DFT results

harmonic transition-state theory on r2SCAN+rVV10//rev-vdW-DF2 gives the reaction Mo(C6H6)2* → Mo(C6H6)* + C6H6* on Mo(110) precovered with 4.6 NH per nm² (1.75 nm² cell) (remark: the same calculation in rev-vdW-DF2 missed its lab check on clean surfaces' barriers; any barrier to entering the layer is left out; the saddle is mainly another motion than the bond's breaking; may be too fast, as any rise to the separated fragments isn't counted) a log10 of the reaction probability per collision from the gas (300 °C, if the layer doesn't block it) of -0.1.
harmonic transition-state theory on RPBE//rev-vdW-DF2 predicts that O2_ads → 2 O_ads on Ru(10-15) (C2H5 precoverage = 5.9 nm⁻²) (supercell area of 1.35 nm²) (remark: the layer has a lower arrangement that the search missed; the layer rearranges into a higher form than its reference, and a lower one may exist; the search may have missed a lower arrangement of the layer; any barrier to entering the layer is left out) has a log10 of the reaction probability per collision from the gas (300 °C, if the layer doesn't block it) of 0.0.
harmonic transition-state theory on r2SCAN+rVV10//rev-vdW-DF2 predicts that NH3* → NH2* + H* on acac-precovered Rh(111) (1.9 acac/nm²) (1.57 nm² cell, acac: acetylacetonate) (remark: the same calculation in rev-vdW-DF2 missed its lab check on clean surfaces' barriers; any barrier to entering the layer is left out; the slab's lower magnetic state isn't used) has a log10 of the reaction probability per collision from the gas (300 °C, if the layer doesn't block it) of -3.2.